Calculated properties

With rev-vdW-DF2, we obtain for the band of the In-C stretch of CH3 bonded to In (one mode per cell) at the reacting site after the step InMe3 → InMe2* + Me* on clean Mo(110) surface (1.1 nm² cell) (remark: the product may have lower forms) a d_avg of the bonds involved in the stretching mode of 2.172 Å.
Calculations on the band of the symmetric Ti-O stretch of OH bonded to three Ti (mixed with the symmetric Ti-O stretch of O bonded to three Ti; the lower in wavenumber of 2 such; one mode per cell) on TiN(111):O (full layer at next-N sites) with H on 1 in 3 O (0.9 nm² cell) with r2SCAN+rVV10 (remark: an idealized termination) yield a d_avg of the bonds involved in the stretching mode of 2.130 Å, a longitudinal Cartesian force constant between the bonded atoms of 3.4 eV/Å² and a participation of the named motion in the band of 79 %.
Calculations on the band of the antisymmetric N-C stretch of CH3 bonded to N (mixed with the rock of CH3 bonded to N; the higher in wavenumber of 2 such; one mode per cell) at the reacting site after the step SiMe3* → SiMe2* + Me* (earlier: SiMe3(NMe2) dissociates at its bond to NMe2) on clean Ir(111) surface (1.0 nm² cell) with r2SCAN+rVV10 (remark: the product may have lower forms) yield a d_avg of the bonds involved in the stretching mode of 1.469 Å, a longitudinal Cartesian force constant between the bonded atoms of 17.7 eV/Å² and a participation of the named motion in the band of 55 %.
Calculations on the band of the Si-N stretch of NH2 bonded to Si (one mode per cell) at the reacting site after the step N-H* + SiH3(NiPr2) → N-SiH3* + HNiPr2 on β-Si3N4(0001) with NH2 and NH coverages of 6.0 and 6.0 nm⁻² (1.5 nm² cell) with rev-vdW-DF2 (remark: the product may have lower forms) yield a d_avg of the bonds involved in the stretching mode of 1.740 Å.
Calculations on the band of the symmetric N-C stretch of CH3 bonded to N (one mode per cell) at the reacting site after the step SiMe3(NMe2) → SiMe3* + NMe2* on bare Ge(100), with buckled dimers (p(2×2)) (1.3 nm² cell) with DFT (PBEsol) (remark: the product may have lower forms) yield a d_avg of the bonds involved in the stretching mode of 1.445 Å.
Calculations on the band of the O-H stretch of hydrogen-bonded OH bonded to Si (one mode per cell) at the reacting site after the step Hf-O-H* + SiMe3(NMe2) → Hf-O-SiMe3* + HNMe2 (earlier: HfCl4 binds at O-H and loses Cl as HCl, then H2O replaces the grafted group's Cl with OH, releasing HCl (three times)) on SiO2(101) (α-cristobalite, 4.9 single silanols/nm²) (1.6 nm² cell) with DFT (PBEsol) (remark: another conformer than in r2SCAN+rVV10; the product may have lower forms) yield a d_avg of the bonds involved in the stretching mode of 1.007 Å.
With rev-vdW-DF2, we obtain for the band of the O-H stretch of weakly hydrogen-bonded OH bonded to two Hf (the lower in wavenumber of 2 such; one mode per cell) at the reacting site after the step O-H* + HfCl4 → O-HfCl3* + HCl on amorphous HfO2 with 6.7 OH per nm² (1.2 nm² cell) (remark: one small patch, and a learned potential made the glass; the product may have lower forms) a d_avg of the bonds involved in the stretching mode of 0.979 Å.
With DFT (PBEsol), we obtain for the band of the Al-O stretch of OH bonded to two Al and Hf (the higher in wavenumber of 2 such; one mode per cell) at the reacting site before the step O-H* + (O)2HfCl2* → (O)3HfCl* + HCl (earlier: HfCl4 binds at O-H and loses Cl as HCl, then the grafted group loses Cl as HCl to another O-H) on hydroxylated (0001) surface of α-Al2O3 at a bridging OH coverage of 15.3 nm⁻² (1.4 nm² cell) a d_avg of the bonds involved in the stretching mode of 1.823 Å.
With DFT (PBEsol), we obtain for the band of the symmetric Si-Cl stretch of Cl bonded to Ru and Si (mixed with the Ru-Si stretch of Si bonded to three Cl and Ru; one mode per cell) at the reacting site after the step SiCl4 → SiCl3* + Cl* on bare Ru(0001) (1.0 nm² cell) (remark: the product may have lower forms) a d_avg of the bonds involved in the stretching mode of 2.187 Å.
With rev-vdW-DF2, we obtain for the band of the Zn-O stretch of O bonded to Mo and Zn (2 modes per cell) at the reacting site after the step O-H* + MoO2Cl2 → O-MoO2Cl* + HCl on OH-terminated wurtzite ZnO(0001) (5.6 bridging OH nm⁻²) (1.1 nm² cell) (remark: the slab has an unscreened polarization field; the product may have lower forms) a d_avg of the bonds involved in the stretching mode of 1.994 Å.
Calculations on the band of the antisymmetric Ge-H stretch of GeH3 bonded to Si (one mode per cell) at the reacting site after the step GeH4(g) → GeH3* + H* (at the two atoms of one dimer (bare Si and bare Sn)) on bare Si(001)-2×1 (2.4 nm² cell) with r2SCAN+rVV10 (remark: the product may have lower forms) yield a d_avg of the bonds involved in the stretching mode of 1.528 Å and a longitudinal Cartesian force constant between the bonded atoms of 15.8 eV/Å².
With r2SCAN+rVV10, we obtain for the band of the Si-O stretch of OH bonded to Si (mixed with the bend of OH bonded to Si; motion of the slab's own bonds; the lower in wavenumber of 2 such; 3 modes per cell) at the reacting site before the step O-H* + SiMe3(NMe2) → O-SiMe3* + HNMe2 on Si0.5Ge0.5(100) with OH at each dimer's Si site and H at its Ge site, arranged on alternate sides of the dimer row (1.2 nm² cell) (remark: one random arrangement of the alloy) a d_avg of the bonds involved in the stretching mode of 1.660 Å, a longitudinal Cartesian force constant between the bonded atoms of 24.3 eV/Å² and a participation of the named motion in the band of 56 %.
With rev-vdW-DF2, we obtain for the band of the C-C stretch of CH3 bonded to C (mixed with the rock of CH3 bonded to C; antisymmetric N-C stretch of CH2 bonded to C and N; the higher in wavenumber of 2 such; one mode per cell) at the reacting site before the step O-SiH2(NEt2)* + H2O → O-SiH2(OH)* + HNEt2 (earlier: SiH2(NEt2)2 binds at O-H and loses NEt2 as HNEt2) on amorphous InGaZnO4 with a surface OH density of 6.9 nm⁻² (1.2 nm² cell) (remark: one small patch, and a learned potential made the glass) a d_avg of the bonds involved in the stretching mode of 1.526 Å.
Calculations on the band of the O-H stretch of hydrogen-bonded OH bonded to three Mg (the higher in wavenumber of 2 such; one mode per cell) at the reacting site after the step O-H* + Hf(NMe2)4 → O-Hf(NMe2)3* + HNMe2 on MgO(111) hydroxylated to 13.1 bridging OH per nm² (0.9 nm² cell) with rev-vdW-DF2 (remark: the product may have lower forms) yield a d_avg of the bonds involved in the stretching mode of 0.981 Å.
Calculations on the band of the O-H stretch of OH bonded to Hf and Zr (one mode per cell) at the reacting site after the step O-HfCl3* + H2O → O-HfCl2(OH)* + HCl (earlier: HfCl4 binds at O-H and loses Cl as HCl) on OH-terminated monoclinic ZrO2(-111) (4.5 bridging OH nm⁻²) (1.3 nm² cell) with rev-vdW-DF2 (remark: the product may have lower forms) yield a d_avg of the bonds involved in the stretching mode of 0.977 Å.
With rev-vdW-DF2, we obtain for the band of the C-C stretch of CH bonded to two C and Ru (mixed with the bend of CH bonded to two C and Ru; the higher in wavenumber of 2 such; 2 modes per cell) at the reacting site after the step RuCp2 → Ru(C5H5)* + C5H5* on bare Ta(110) (1.2 nm² cell) (remark: the product may have lower forms) a d_avg of the bonds involved in the stretching mode of 1.429 Å.
Calculations on the band of the C-C stretch of CH bonded to two C and Rh (mixed with the bend of CH bonded to two C and Rh; the highest in wavenumber of 3 such; 2 modes per cell) at the reacting site after the step RuCp2 → Ru(C5H5)* + C5H5* on clean Rh(111) surface (1.0 nm² cell) with rev-vdW-DF2 (remark: the product may have lower forms) yield a d_avg of the bonds involved in the stretching mode of 1.464 Å.
Calculations on the band of the antisymmetric Al-N stretch of NH bonded to three Al (2 modes per cell) at the reacting site after the step N-H* + N-Hf(NH2)3* → (N)2Hf(NH2)2* + NH3 (earlier: HfCl4 binds at N-H and loses Cl as HCl, then NH3 replaces the grafted group's Cl with NH2, releasing HCl (three times)) on AlN(10-10) slab with a single H adsorbed on every top-layer N and a single NH2 on every top-layer Al (0.9 nm² cell) with r2SCAN+rVV10 (remark: the product may have lower forms) yield a d_avg of the bonds involved in the stretching mode of 1.884 Å and a longitudinal Cartesian force constant between the bonded atoms of 9.8 eV/Å².
Calculations on the band of the C-H stretch of CH3 bonded to Si and W (mixed with the antisymmetric C-H stretch of CH3 bonded to N; the higher in wavenumber of 2 such; 2 modes per cell) at the reacting site after the step SiMe3(NMe2) → SiMe3* + NMe2* on clean W(110) surface (1.1 nm² cell) with rev-vdW-DF2 (remark: the product may have lower forms) yield a d_avg of the bonds involved in the stretching mode of 1.103 Å.
Calculations on the band of the less bonded S-H stretch of hydrogen-bonded SH2 bonded to Zn (the lower in wavenumber of 2 such; one mode per cell) at the reacting site after the step S-H* + SiMe3(NMe2) → S-SiMe3* + HNMe2 on zinc-blende ZnS(110), with one H2S for each top Zn, a third of them split into SH and H (1.2 nm² cell) with rev-vdW-DF2 (remark: the product may have lower forms) yield a d_avg of the bonds involved in the stretching mode of 1.382 Å.
Calculations on the band of the N-H stretch of weakly hydrogen-bonded NH bonded to three Ga (one mode per cell) at the reacting site before the step N-H* + SiMe3(NMe2) → N-SiMe3* + HNMe2 on GaN(10-10) slab with a single H adsorbed on every top-layer N and a single NH2 on every top-layer Ga (1.0 nm² cell) with r2SCAN+rVV10 yield a d_avg of the bonds involved in the stretching mode of 1.027 Å, a longitudinal Cartesian force constant between the bonded atoms of 37.2 eV/Å² and a hydrogen-bonded H···N separation of 2.26 Å.